At the r2SCAN level, WTeO6 (space group P4/mmm) shows a volume per atom of 13 A^3/atom.

At the HSE06@PBE level, a two-dimensional structure of Bi2S3 shows a calculated minimum direct band gap of 2.298 eV.

At the PBE level, NiRhCo2P2 (space group P-62m) shows a volume per atom of 12 A^3/atom.

According to HSE06, NiSnPF (space group P4/mmm) (4 GPa) has a highest spin magnetic moment among all atomic sites of 1.012 μB.

At the r2SCAN level, TiHfSr2O6 (space group Pmm2) (under biaxial strain of -1.5% in the (001) plane) shows a m_e* of 1.80 m_0.

According to PBE+D3(BJ), GaInSe2 (space group R3m) has a calculated energy band gap of 0.3 eV.

According to LDA, antiferrodistortive TiEuO3 (under biaxial strain of -1.2% in the (001) plane) has a highest spin magnetic moment among all atomic sites of 6.440 μB, a strain energy of 3.522 meV per atom and a mean biaxial stress (tension positive) of -4.355 GPa.

According to PBEsol, InAg (space group P-3m1) (under biaxial strain of +2% in the (0001) plane) has a calculated energy band gap of 0.0 eV.